First-principles data

At the TM level, CrFe3Sb4 (space group P-3m1) shows a net spin moment of 0.7 μB/atom.

At the HSE06 hybrid DFT level, a (010) slab of FeNb2O6 (ferrous niobate) (space group C2/m, No. 12) (3.7 Å film) shows a net spin moment of 0.4 μB/atom.

At the HSE12 level, pyroxene SrCoGe2O6(001) (7.9 Å film) shows a net spin moment of 0.3 μB/atom.

According to HSE06 hybrid DFT, CsVSSe2(100) (space group P-1, No. 2) (10.9 Å film) has a net spin moment of 0.1 μB/atom.

According to r2SCAN meta-GGA, Pu2Zn3Ga (space group R-3m, No. 166) has a net spin moment of 1.9 μB/atom.

At the DFT (PBEsol) level, Fe3Al (triiron aluminide) (space group I4/mmm, No. 139) shows a net spin moment of 1.4 μB/atom. As measured, Fe3Al (Fm-3m) has a saturation moment per atom of 1.3 μB.

At the PBEsol+SOC level, Sr2CoOsO6 (space group I4/m) shows a net spin moment of 0.4 μB/atom.

At the r2SCAN meta-GGA level, FePt2Zn (space group P4/mmm, No. 123) shows a net spin moment of 0.9 μB/atom.

At the r2SCAN meta-GGA level, CoRhF6(11-20) (space group R-3, No. 148) (9.9 Å film) shows a net spin moment of 0.5 μB/atom.

According to r2SCAN+rVV10, RbKMnF6(110) (space group F-43m, No. 216) (8.8 Å film) has a net spin moment of 0.3 μB/atom.

According to DFT (PBEsol), UAg2Tl2Se4 (space group C2/m, No. 12) has a net spin moment of 0.2 μB/atom.

According to optPBE-vdW, Y4Co2Ni6SiGe7 (space group I-42m) has a net spin moment of 0.1 μB/atom.

According to r2SCAN meta-GGA, L21 TiFe2Ga (remark: doubtful) has a net spin moment of 0.9 μB/atom.

At the DFT (PBEsol) level, MnNiSe2(10-10) (space group P-3m1, No. 164) (12.6 Å film) shows a net spin moment of 0.8 μB/atom.

At the r2SCAN meta-GGA level, Np2Se5(001) (space group P42/nmc, No. 137) (15.5 Å film) (remark: doubtful: the k-mesh, or the interpolation on it, may be too coarse) shows a net spin moment of 1.0 μB/atom.

At the r2SCAN meta-GGA level, Mn4FePtNi4(110) (space group P4mm, No. 99) (8.2 Å film) shows a net spin moment of 2.2 μB/atom.

At the r2SCAN+D3(BJ) level, a 2D sheet of CuS2C2O6F6 (space group P-1, No. 2) (1 layer) shows a net spin moment of 0.1 μB/atom.

At the BEEF-vdW level, half-Heusler HoPdBi shows a net spin moment of 1.2 μB/atom.

At the r2SCAN meta-GGA level, CoPt2Ni (space group I4/mmm) shows a net spin moment of 1.0 μB/atom.

According to HSE12s, a (10-11) film of Ta6Mo (about 8 Å thick ({653} on the underlying cubic axes), with V for the outermost Ta) has a net spin moment of 0.2 μB/atom.

At the DFT-LDA level, ZrMoO4 (space group Cmmm) shows a net spin moment of 0.3 μB/atom.

According to DFT (PBEsol), the (110) surface of TiRuFeGe (space group F-43m) (6.2 Å film) has a net spin moment of 0.2 μB/atom.

According to TASK, a 2D sheet of FeMoO4Cl (space group P4/nmm, No. 129) (2 layers) (remark: not the ground state) has a net spin moment of 0.7 μB/atom.

According to HISS, the (010) surface of Cs4RuO4 (space group C2/m) (9.9 Å film) has a net spin moment of 0.2 μB/atom.

At the HISS level, the (100) surface of LaPdMnGe2 (space group I-4m2) (8.5 Å film) shows a net spin moment of 0.8 μB/atom.

According to r2SCAN meta-GGA, Rb2NaMnO4(010) (space group P21/m, No. 11) (14.9 Å film) has a net spin moment of 0.2 μB/atom.

At the optB88-vdW level, FeCo4 (space group R-3m) shows a net spin moment of 1.9 μB/atom. When Fe0.2Co0.8 (alloy) is measured, the saturation moment per atom is 1.95 μB.

According to HSE06 hybrid DFT, NbRhCoGa(110) (space group F-43m, No. 216) (8.6 Å film) has a net spin moment of 0.3 μB/atom.

At the HSE06 hybrid DFT level, Co8Sn(101) (space group I4/mmm, No. 139) (9.7 Å film) (remark: doubtful: the run may have ended in a false, metastable or unconverged electronic or spin state) shows a net spin moment of 1.7 μB/atom.

At the AM05 level, CsFe2Sb2 (space group I4/mmm) (remark: doubtful: the cells may differ in a second way, such as a distortion that only some of them made, so their differences needn't come from the stated change) shows a net spin moment of 0.7 μB/atom.

According to HISS, the (100) surface of KNaGdTaO5 (space group P4/nmm) (5.6 Å film) has a net spin moment of 0.8 μB/atom.

At the HISS level, Co2PtNiCu4(11-20) (space group P3m1, No. 156) (6.4 Å film) shows a net spin moment of 0.7 μB/atom.